Simulation summary

formula  case  theory  remark  mean BEC of Si [e]  mean BEC of Zr [e]  mean BEC of Hf [e]  mean BEC of O [e]
polar Pca2₁ phase of Hf₀.₂₅Zr₀.₇₅O₂ with 6.25 cat.% Si  stress-free, one quasi-random Zr23Hf7Si2O64 cell  r2SCAN+rVV10  a more distorted form of the stress-free polar phase is lower  4.41  5.33  5.25  -2.63